Computed values

We ran r2SCAN molecular dynamics on the recoil ejection of Cl from the surface of a-SiO₂ with OH (reconstructed) + 2.8 HCl nm⁻² (kick along the outward normal to the Cl atom, which has no covalent bonds to the surface and lies 0.25 Å below the highest atom, 1.45 nm² cell at 0 K, one trajectory after a recoil of 1.915 eV) (remark: may be off, as the trajectory didn't conserve energy well; a learned potential made the glass) and found that its potential energy gained by the system at time 16.3 fs is 0.21 eV, its potential energy gained by the system at time 34.3 fs is 0.56 eV, its potential energy gained by the system at time 55.3 fs is 0.83 eV, its potential energy gained by the system at time 88.3 fs is 0.96 eV, its potential energy gained by the system at time 119.8 fs is 1.00 eV and its potential energy gained by the system at time 149.8 fs is 1.09 eV.
We ran r2SCAN molecular dynamics on one impact of a neutral 25 eV Br atom on (2×1)-reconstructed silicon (100) surface with one bromine atom bonded to each dimer atom (normal incidence, impact parameter 0.93 Å to Br (2.1 Å above the top) and 0.70 Å to Si (at the top), slab at 0 K, depths below the host's highest atom, negative above it) (remark: one trajectory, not a mean) and found that its potential energy gained by the system at time 45.9 fs is 3.39 eV, its potential energy gained by the system at time 58.8 fs is 1.46 eV, its potential energy gained by the system at time 124.1 fs is 11.08 eV, its potential energy gained by the system at time 268.8 fs is 12.60 eV, its potential energy gained by the system at time 367.8 fs is 12.70 eV and its potential energy gained by the system at time 535.8 fs is 9.04 eV.
We ran r2SCAN molecular dynamics on the recoil ejection of Hf from the surface of hydroxylated monoclinic HfO2(-111), with 2.3 terminal OH, 2.3 bridging OH and 2.3 H2O per nm² (20.85 eV Hf recoil perpendicular to and away from the surface, site 2.31 Å below the outermost atom, 6 Hf–O surface bonds, cell area 1.31 nm², 0 K, one run) (remark: may be off, as the trajectory didn't conserve energy well) and found that its potential energy gained by the system at time 11.8 fs is 2.10 eV, its potential energy gained by the system at time 23.8 fs is 5.05 eV, its potential energy gained by the system at time 35.8 fs is 7.38 eV, its potential energy gained by the system at time 52.3 fs is 9.51 eV, its potential energy gained by the system at time 70.3 fs is 11.53 eV and its potential energy gained by the system at time 94.3 fs is 12.48 eV.
We ran r2SCAN molecular dynamics on one impact of a neutral 5 eV O atom on clean Cu(111) surface (projectile launched perpendicular to the surface, aimed to miss one top-layer copper atom by 0.71 Å and another by 1.90 Å, 0 K target, depths taken from the highest host atom, negative above it) (remark: the total energy wasn't well conserved; one trajectory, not a mean) and found that its potential energy gained by the system at time 1.2 fs is 0.17 eV, its potential energy gained by the system at time 9 fs is -1.67 eV, its potential energy gained by the system at time 15.8 fs is -3.32 eV, its potential energy gained by the system at time 22.2 fs is 1.12 eV, its potential energy gained by the system at time 24.7 fs is -1.79 eV and its potential energy gained by the system at time 32.5 fs is -3.73 eV.
We ran r2SCAN molecular dynamics on the recoil ejection of WF from the surface of F/W(110) at a coverage of 1.2 atoms/nm² (outward normal recoil on the WF moiety as a whole, bridging ligands shared with neighbours included, surface coordination 10 W-W/1 F-W, W 1.62 Å down from the highest atom, 0.85 nm² surface cell, 0 K, 11.43 eV, one trajectory) and found that its potential energy gained by the system at time 173.58 fs is 9.77 eV and its potential energy gained by the system at time 229.16 fs is 9.87 eV.
We ran r2SCAN molecular dynamics on one impact of a neutral 25 eV F atom on free monolayer of h-BN (at normal incidence, aimed 0.1 Å from the highest B, flight line 0.10 Å from B and 1.38 Å from N, both in the top level, 0 K slab, depth below the top host atom, with heights above it negative) (remark: one trajectory, not a mean) and found that its potential energy gained by the system at time 49.4 fs is 16.51 eV, its potential energy gained by the system at time 73 fs is 15.78 eV, its potential energy gained by the system at time 96.9 fs is 18.34 eV, its potential energy gained by the system at time 138.8 fs is 17.93 eV and its potential energy gained by the system at time 590.2 fs is 9.18 eV.
We ran r2SCAN molecular dynamics on one impact of a neutral 25 eV Ar atom on reconstructed amorphous Al₂O₃ with F (along the surface normal, aimed 0.1 Å off the outermost atom (F), line of flight 0.07 Å from F located 1.3 Å above the top and 0.98 Å from Al at the top, substrate at 0 K, depths positive below the host's highest atom, negative above) (remark: one trajectory, not a mean; a learned potential made the glass) and found that its potential energy gained by the system at time 1.2 fs is -0.01 eV, its potential energy gained by the system at time 7.1 fs is 0.14 eV, its potential energy gained by the system at time 13 fs is 2.05 eV, its potential energy gained by the system at time 20.5 fs is 10.06 eV, its potential energy gained by the system at time 39.8 fs is 8.57 eV and its potential energy gained by the system at time 67 fs is 12.62 eV.
We ran r2SCAN molecular dynamics on one impact of a neutral 50 eV Ar atom on p(2×1)-O/Mo(110) with O at 0.5 ML in 3-fold hollow sites (along the surface normal, aimed 0.1 Å off the outermost atom (O), line of flight 0.10 Å from O located 1.1 Å above the top and 1.65 Å from Mo at the top, substrate at 0 K, depths positive below the host's highest atom, negative above) (remark: one trajectory, not a mean) and found that its potential energy gained by the system at time 633.6 fs is 13.49 eV.